Relaxed structures from a DFT study of the reaction N-Zr(C5H5)(NMe2)2* + N2H4 → N-Zr(C5H5)(NMe2)(NHNH2)* + HNMe2 (co-reactant's ligand exchange; following N-H* + ZrCp(NMe2)3 → N-Zr(C5H5)(NMe2)2* + HNMe2; the grafted Zr is bonded to one NH of the surface) on β-Si3N4(0001) with 6.0 NH2 and 6.0 NH per nm²

They can include metastable forms, forms that only their symmetry keeps from distorting, and reference structures, such as a clean host or a free molecule. Many lattices were held, and may come from another functional. Learned potentials proposed many of the starting structures, and made any amorphous part.

A slab (7 C, 58 H, 72 N, 45 Si and 1 Zr atoms), relaxed in r2SCAN+rVV10 with the first 60 atoms held:
183
Lattice="13.1581 0 0 -6.5791 11.3953 0 0 0 27.5" pbc="T T F"
H 10.907 0.976 6
H 6.859 1.361 6
H 1.971 1.461 6
H 4.328 4.775 6
H 0.28 5.159 6
H 8.55 5.26 6
H -2.251 8.573 6
H 6.859 8.958 6
H 1.971 9.058 6
H 4.546 1.866 6.36
H -0.657 2.727 6.36
H 9.269 3.005 6.359
H -2.033 5.664 6.36
H 5.922 6.525 6.36
H 2.689 6.803 6.359
H 4.546 9.463 6.36
H -0.657 10.323 6.36
H -3.89 10.602 6.359
N 8.772 0 7.197
Si 10.487 0.212 7.197
Si 7.731 1.379 7.197
Si 1.52 2.207 7.197
N -0.203 2.392 7.197
N 4.609 2.426 7.197
N 8.752 2.779 7.197
N 2.193 3.798 7.197
Si 3.908 4.011 7.197
Si 1.152 5.177 7.197
Si 8.099 6.006 7.197
N -1.97 6.225 7.197
N 6.376 6.191 7.197
N 2.173 6.577 7.197
N -4.386 7.597 7.197
Si -2.672 7.809 7.197
Si 7.731 8.975 7.197
Si 1.52 9.804 7.197
N -0.203 9.989 7.197
N 4.609 10.023 7.197
N -4.406 10.375 7.197
N 4.386 0 8.649
N 10.985 1.02 8.649
N 1.97 1.372 8.649
N 6.783 1.406 8.649
Si 5.059 1.591 8.649
Si -1.152 2.42 8.649
Si 9.251 3.586 8.649
N -2.193 3.799 8.649
N 4.406 4.818 8.649
N 0.203 5.205 8.649
N 8.549 5.171 8.649
Si -1.52 5.389 8.649
Si 5.427 6.218 8.649
Si 2.672 7.384 8.649
N 4.386 7.597 8.649
N -2.173 8.617 8.649
N 1.97 8.969 8.649
N 6.782 9.003 8.649
Si 5.059 9.188 8.649
Si -1.152 10.017 8.649
Si -3.908 11.183 8.649
N 8.772 0.003 10.131
Si 10.494 0.203 10.101
Si 7.737 1.392 10.102
Si 1.505 2.208 10.103
N -0.22 2.392 10.096
N 4.619 2.413 10.095
N 8.759 2.793 10.095
N 2.191 3.797 10.124
Si 3.91 3.997 10.095
Si 1.155 5.184 10.107
Si 8.085 6.007 10.1
N -1.96 6.211 10.095
N 6.361 6.191 10.09
N 2.179 6.588 10.095
N -4.384 7.597 10.132
Si -2.663 7.796 10.102
Si 7.74 8.989 10.1
Si 1.507 9.808 10.099
N -0.218 9.99 10.094
N 4.617 10.012 10.092
N -4.398 10.391 10.095
N 4.406 4.803 11.543
Si 5.412 6.206 11.546
Si 2.668 7.401 11.547
Si 5.077 9.183 11.548
N 4.385 0.004 11.65
N 10.994 1.002 11.555
N 1.95 1.381 11.559
N 6.796 1.42 11.559
Si 5.075 1.591 11.56
Si -1.161 2.412 11.561
Si 9.246 3.602 11.557
N 0.218 5.212 11.564
N 8.529 5.174 11.555
Si -1.498 5.386 11.558
N 4.386 7.599 11.641
N -2.167 8.602 11.555
N 1.96 8.979 11.553
N 6.795 9.02 11.552
Si -1.165 10.009 11.554
Si -3.916 11.205 11.558
N -2.195 3.8 11.651
N -0.159 2.423 12.944
N 4.568 2.456 12.946
N 8.757 2.725 12.942
N 6.423 6.241 12.92
N -2.034 6.253 12.935
N 2.163 6.526 12.92
N -0.157 10.019 12.937
N 4.564 10.043 12.931
N -4.41 10.326 12.936
Si 10.487 0.223 13.016
Si 7.728 1.361 13.021
Si 1.538 2.209 13.032
Si 3.889 4.021 13.004
Si 8.112 6.017 13.008
Si -2.69 7.831 13.016
Si 7.72 8.967 13.016
Si 1.537 9.81 13.009
Si 1.132 5.162 13.057
N 2.192 3.805 13.167
N 8.767 7.603 13.182
N 2.201 11.392 13.181
H 4.119 1.829 13.619
H 9.526 2.663 13.613
H -2.471 5.62 13.607
H 6.093 6.92 13.606
H 4.185 9.407 13.63
H -3.66 10.291 13.628
H -0.48 10.72 13.607
H -0.521 3.049 13.663
H 2.643 6.835 13.755
H -0.531 5.928 14.346
N 10.912 1.105 14.428
N 6.726 1.277 14.425
N 2.106 1.394 14.436
H 5.499 4.783 14.45
N 8.653 5.182 14.421
N -2.249 8.742 14.414
N 6.717 8.896 14.428
N 2.057 8.962 14.441
H 8.378 4.214 14.527
N 4.482 4.759 14.466
N 0.199 5.223 14.487
H -1.28 9.01 14.515
H 1.785 0.445 14.569
H 11.868 1.366 14.625
H 6.024 1.992 14.556
H 4.202 5.728 14.585
H 6.084 9.675 14.567
H 1.531 8.127 14.673
H 10.426 0.822 15.268
H 7.21 1.062 15.287
H 1.996 1.946 15.288
H 8.535 5.698 15.284
H -2.653 8.436 15.289
H 7.239 8.706 15.275
H 2.093 9.569 15.252
H 3.297 4.283 15.876
H -2.452 4.488 15.915
H 10.14 2.851 16.142
H -0.071 7.936 16.159
Zr 0.372 4.717 16.518
C 10.755 3.638 16.605
N 2.632 4.44 16.65
N -1.04 3.201 16.803
N 1.819 3.316 17.006
C -0.05 7.252 16.996
H -2.172 6.58 17.123
H 11.582 1.197 17.214
H 3.105 4.877 17.438
H 10.257 3.937 17.549
C -1.159 6.536 17.502
C -0.978 2.027 17.633
H 2.086 7.278 17.615
H 0.051 1.674 17.727
H 2.261 2.698 17.677
C 1.082 6.903 17.762
C -0.714 5.745 18.589
H 11.786 2.208 18.652
C 0.672 5.968 18.748
H -1.324 5.075 19.18
H 1.305 5.506 19.494

A slab (7 C, 58 H, 72 N, 45 Si and 1 Zr atoms), relaxed in r2SCAN+rVV10 with the first 60 atoms held:
183
Lattice="13.1581 0 0 -6.5791 11.3953 0 0 0 27.5" pbc="T T F"
H 10.907 0.976 6
H 6.859 1.361 6
H 1.971 1.461 6
H 4.328 4.775 6
H 0.28 5.159 6
H 8.55 5.26 6
H -2.251 8.573 6
H 6.859 8.958 6
H 1.971 9.058 6
H 4.546 1.866 6.36
H -0.657 2.727 6.36
H 9.268 3.005 6.359
H -2.033 5.664 6.36
H 5.922 6.525 6.36
H 2.69 6.803 6.359
H 4.546 9.463 6.36
H -0.657 10.323 6.36
H -3.89 10.602 6.359
N 8.772 0 7.197
Si 10.487 0.212 7.197
Si 7.731 1.378 7.197
Si 1.52 2.207 7.197
N -0.203 2.392 7.197
N 4.609 2.426 7.197
N 8.752 2.779 7.197
N 2.193 3.798 7.197
Si 3.908 4.011 7.197
Si 1.152 5.177 7.197
Si 8.099 6.006 7.197
N -1.97 6.225 7.197
N 6.376 6.19 7.197
N 2.173 6.577 7.197
N -4.386 7.597 7.197
Si -2.672 7.809 7.197
Si 7.731 8.975 7.197
Si 1.52 9.804 7.197
N -0.203 9.989 7.197
N 4.609 10.023 7.197
N -4.406 10.375 7.197
N 4.386 0 8.649
N 10.985 1.02 8.649
N 1.97 1.372 8.649
N 6.782 1.406 8.649
Si 5.059 1.591 8.649
Si -1.152 2.42 8.649
Si 9.251 3.586 8.649
N -2.193 3.798 8.649
N 4.406 4.818 8.649
N 0.203 5.205 8.649
N 8.549 5.171 8.649
Si -1.52 5.39 8.649
Si 5.427 6.218 8.649
Si 2.672 7.384 8.649
N 4.386 7.597 8.649
N -2.173 8.617 8.649
N 1.97 8.969 8.649
N 6.782 9.003 8.649
Si 5.059 9.188 8.649
Si -1.152 10.017 8.649
Si -3.908 11.183 8.649
N 8.774 0.003 10.131
Si 10.495 0.203 10.102
Si 7.738 1.391 10.101
Si 1.505 2.207 10.104
N -0.22 2.393 10.095
N 4.615 2.412 10.093
N 8.76 2.792 10.093
N 2.19 3.797 10.13
Si 3.91 3.998 10.1
Si 1.154 5.187 10.116
Si 8.082 6.007 10.1
N -1.958 6.21 10.098
N 6.359 6.193 10.092
N 2.18 6.589 10.095
N -4.385 7.596 10.134
Si -2.663 7.794 10.102
Si 7.74 8.988 10.1
Si 1.507 9.809 10.099
N -0.218 9.987 10.094
N 4.621 10.015 10.093
N -4.398 10.389 10.092
N 4.41 4.8 11.55
Si 5.407 6.208 11.548
Si 2.671 7.407 11.545
N 10.996 1.004 11.557
N 1.946 1.374 11.559
N 6.795 1.415 11.554
Si 5.074 1.583 11.552
Si -1.163 2.416 11.556
Si 9.244 3.604 11.552
N -2.196 3.803 11.649
N 0.224 5.224 11.583
N 8.521 5.173 11.554
Si -1.494 5.386 11.561
N 4.388 7.606 11.636
N -2.162 8.59 11.559
N 1.96 8.983 11.552
N 6.798 9.023 11.555
Si 5.079 9.188 11.551
Si -1.165 10.002 11.553
Si -3.913 11.199 11.553
N -2.194 11.391 11.642
N -0.158 2.447 12.937
N 4.562 2.447 12.927
N 8.757 2.716 12.929
N -2.037 6.237 12.947
N 6.414 6.244 12.925
N 2.184 6.535 12.922
N -0.159 10.016 12.934
N 4.563 10.05 12.936
N -4.387 10.307 12.931
Si 10.479 0.228 13.016
Si 7.72 1.36 13.018
Si 1.539 2.216 13.025
Si 3.901 4.019 13.02
Si 8.101 6.01 13.012
Si -2.686 7.821 13.02
Si 7.725 8.958 13.016
Si 1.533 9.811 13.01
Si 1.151 5.18 13.08
N 8.776 0 13.185
N 2.198 3.807 13.175
N 8.769 7.593 13.189
H 4.166 1.827 13.635
H 9.519 2.661 13.606
H -0.506 3.109 13.629
H -2.523 5.601 13.584
H 6.08 6.922 13.61
H 4.173 9.409 13.626
H -3.614 10.242 13.597
H -0.498 10.694 13.619
H 2.72 6.816 13.732
H -0.589 5.829 14.325
H 1.826 0.363 14.388
N 10.928 1.128 14.425
N 6.723 1.295 14.426
N 2.05 1.352 14.427
N 8.633 5.148 14.403
N -2.245 8.732 14.419
N 6.72 8.899 14.425
N 2.052 8.967 14.437
H 8.331 4.187 14.497
N 4.481 4.695 14.5
H 5.464 4.945 14.452
N 0.241 5.265 14.529
H 11.915 1.312 14.56
H 6.053 2.039 14.569
H -1.269 8.94 14.575
H 6.079 9.671 14.559
H 1.529 8.132 14.675
H 3.981 5.486 14.886
H 2.098 9.573 15.247
H 10.493 0.811 15.282
H 7.216 1.073 15.281
H 1.675 1.751 15.291
H 8.569 5.641 15.284
H -2.723 8.487 15.275
H 7.225 8.694 15.278
H 2.817 3.456 15.547
H 10.769 3.608 15.458
H -2.442 6.258 15.893
H 2.597 6.576 16.097
N 2.375 3.832 16.384
C -2.112 4.109 16.376
Zr 0.317 4.823 16.596
C -2.149 5.505 16.611
N 1.317 3.029 16.913
H 3.085 4.104 17.058
C 2.472 6.901 17.134
H 2.36 7.998 17.115
C -1.617 3.486 17.545
H 1.619 2.415 17.662
H 11.705 2.426 17.678
H 3.416 6.689 17.67
N 1.332 6.255 17.753
C -1.68 5.743 17.92
H -1.569 6.713 18.384
C -1.35 4.496 18.501
C 1.15 6.788 19.082
H 0.912 7.868 19.068
H -0.955 4.334 19.495
H 0.349 6.275 19.615
H 2.068 6.679 19.686

A slab (7 C, 58 H, 72 N, 45 Si and 1 Zr atoms), relaxed in r2SCAN+rVV10 with the first 60 atoms held:
183
Lattice="13.1581 0 0 -6.5791 11.3953 0 0 0 27.5" pbc="T T F"
H 10.907 0.976 6
H 6.859 1.361 6
H 1.971 1.461 6
H 4.328 4.775 6
H 0.28 5.159 6
H 8.55 5.26 6
H -2.251 8.573 6
H 6.859 8.958 6
H 1.971 9.058 6
H 4.546 1.866 6.36
H -0.657 2.727 6.36
H 9.268 3.005 6.359
H -2.033 5.664 6.36
H 5.922 6.525 6.36
H 2.69 6.803 6.359
H 4.546 9.463 6.36
H -0.657 10.323 6.36
H -3.89 10.602 6.359
N 8.772 0 7.197
Si 10.487 0.212 7.197
Si 7.731 1.378 7.197
Si 1.52 2.207 7.197
N -0.203 2.392 7.197
N 4.609 2.426 7.197
N 8.752 2.779 7.197
N 2.193 3.798 7.197
Si 3.908 4.011 7.197
Si 1.152 5.177 7.197
Si 8.099 6.006 7.197
N -1.97 6.225 7.197
N 6.376 6.19 7.197
N 2.173 6.577 7.197
N -4.386 7.597 7.197
Si -2.672 7.809 7.197
Si 7.731 8.975 7.197
Si 1.52 9.804 7.197
N -0.203 9.989 7.197
N 4.609 10.023 7.197
N -4.406 10.375 7.197
N 4.386 0 8.649
N 10.985 1.02 8.649
N 1.97 1.372 8.649
N 6.782 1.406 8.649
Si 5.059 1.591 8.649
Si -1.152 2.42 8.649
Si 9.251 3.586 8.649
N -2.193 3.798 8.649
N 4.406 4.818 8.649
N 0.203 5.205 8.649
N 8.549 5.171 8.649
Si -1.52 5.39 8.649
Si 5.427 6.218 8.649
Si 2.672 7.384 8.649
N 4.386 7.597 8.649
N -2.173 8.617 8.649
N 1.97 8.969 8.649
N 6.782 9.003 8.649
Si 5.059 9.188 8.649
Si -1.152 10.017 8.649
Si -3.908 11.183 8.649
N 8.772 0 10.13
Si 10.493 0.201 10.099
Si 7.738 1.39 10.1
Si 1.506 2.209 10.1
N -0.219 2.393 10.096
N 4.614 2.415 10.092
N 8.762 2.792 10.095
N 2.19 3.799 10.132
Si 3.911 4 10.102
Si 1.156 5.19 10.111
Si 8.085 6.007 10.101
N -1.961 6.21 10.096
N 6.36 6.19 10.095
N 2.18 6.59 10.094
N -4.386 7.597 10.131
Si -2.665 7.797 10.103
Si 7.737 8.988 10.102
Si 1.504 9.805 10.098
N -0.22 9.991 10.094
N 4.617 10.011 10.093
N -4.399 10.389 10.095
N 1.948 8.971 11.55
N 4.383 0.004 11.646
N 10.992 1.005 11.553
N 1.948 1.374 11.552
N 6.792 1.426 11.551
Si 5.073 1.592 11.553
Si -1.159 2.409 11.559
Si 9.248 3.601 11.555
N 4.41 4.802 11.554
N 0.219 5.223 11.573
N 8.532 5.173 11.556
Si -1.499 5.386 11.559
Si 5.413 6.207 11.556
Si 2.665 7.397 11.555
N 4.385 7.598 11.645
N -2.169 8.6 11.556
N 6.791 9.019 11.556
Si 5.072 9.184 11.555
Si -1.168 10.008 11.554
Si -3.914 11.198 11.557
N -2.19 3.798 11.655
N -0.15 2.423 12.948
N 4.575 2.461 12.937
N 8.751 2.733 12.942
N -2.042 6.245 12.938
N 6.414 6.213 12.941
N 2.187 6.52 12.94
N -0.164 10.024 12.934
N 4.552 10.049 12.935
N -4.404 10.319 12.939
Si 10.46 0.223 13.003
Si 7.715 1.372 13.015
Si 1.553 2.212 13.014
Si 3.9 4.029 13.02
Si 8.109 6.012 13.01
Si -2.69 7.832 13.023
Si 7.718 8.961 13.019
Si 1.529 9.817 13.001
Si 1.145 5.163 13.06
N 8.76 0.008 13.163
N 2.199 3.797 13.177
N 8.763 7.597 13.171
H 4.15 1.824 13.613
H 9.519 2.655 13.612
H -0.476 3.13 13.61
H -2.502 5.609 13.591
H 2.957 6.465 13.608
H 6.077 6.896 13.622
H 4.118 9.417 13.611
H -3.642 10.257 13.618
H -0.502 10.704 13.616
H -0.573 5.86 14.295
N 10.896 1.14 14.401
N 6.719 1.296 14.424
N 2.149 1.377 14.4
N 4.315 4.926 14.437
N 8.653 5.181 14.444
H 1.824 8.005 14.444
N -2.248 8.726 14.429
N 6.716 8.885 14.427
N 2.106 8.975 14.39
H 11.882 1.352 14.464
H 8.34 4.217 14.506
N 0.188 5.193 14.482
H -1.26 8.929 14.516
H 6.039 9.627 14.548
H 1.874 0.42 14.571
H 6.048 2.039 14.565
H 5.287 5.119 14.631
H 2.224 1.922 15.247
H 10.553 0.76 15.275
H 7.211 1.067 15.277
H 3.789 4.679 15.267
H 8.372 5.695 15.274
H -2.594 8.303 15.287
H 7.231 8.716 15.283
H 1.971 9.457 15.27
H 0.03 1.998 15.656
H -2.692 5.988 15.932
H 3.155 6.982 16.198
H 1.402 7.213 16.223
H 10.858 3.173 16.332
C -0.187 2.513 16.579
Zr 0.213 5.011 16.571
N -2.505 6.521 16.781
C 2.26 6.886 16.833
C -1.408 3.134 16.945
N -1.086 6.562 17.004
N 2.049 5.532 17.312
H -0.855 7.484 17.358
H -2.953 6.01 17.542
H 1.756 2.347 17.649
C 0.734 2.704 17.63
H 4.092 5.093 17.628
H 2.344 7.605 17.665
C -1.234 3.696 18.234
C 3.126 5.09 18.16
H 2.943 4.079 18.526
C 0.089 3.44 18.652
H -1.974 4.253 18.793
H 3.245 5.752 19.033
H 0.536 3.768 19.581
